DFT results

Within HSE06, the point defect S_Si in 4H-SiC (4H polytype, charge -1, spin 1/2, on the quasi-cubic site of Si, about Cs symmetry, nucleus: C with 4 Si at 1.88 to 1.90 Å, 5.39 Å from the atom with the most spin, mean of 2 alike) is found to have an A_iso(¹³C) of 10.1 MHz, a dipolar part of the ¹³C hyperfine interaction, (A∥ − A_iso)/2 of 0.72 MHz, a ∫(ρ↑ − ρ↓) dV over the atom's Voronoi cell of 0.008 electrons, an atomic s spin population ρ_s (PAW sphere) of 0.001 electrons and a l = 1 component of the spin population in the atom's PAW sphere of 0.003 electrons.

The point defect Ru_C in cubic diamond (C) (charge +1, spin 1/2, about D2d symmetry, nucleus: C with 4 C at 1.52 to 1.56 Å, 2.57 Å from the atom with the most spin, mean of 4 alike) was studied in HSE06, where its A_iso(¹³C) equals 30.3 MHz, its dipolar part of the ¹³C hyperfine interaction, (A∥ − A_iso)/2 equals 3.98 MHz, its ∫(ρ↑ − ρ↓) dV over the atom's Voronoi cell equals 0.028 electrons, its atomic s spin population ρ_s (PAW sphere) equals 0.005 electrons and its l = 1 component of the spin population in the atom's PAW sphere equals 0.018 electrons.